{"compound": "bare Ru(0001)", "system": "band of the bend of CH bonded to two C and two Ru (mixed with the bend of CH bonded to two C and Ru; C-C stretch of CH bonded to two C and Ru; the 2nd highest in wavenumber of 3 such; one mode per cell) at the reacting site after the step RuCp2 → C10H9Ru* + H* (RuCp2 dissociates at a C-H bond of a ring), 1.0 nm² cell", "method": "rev-vdW-DF2", "remark": "such values missed their lab check in r2SCAN+rVV10; the product may have lower forms", "harmonic vibrational frequency [cm⁻¹]": 1022}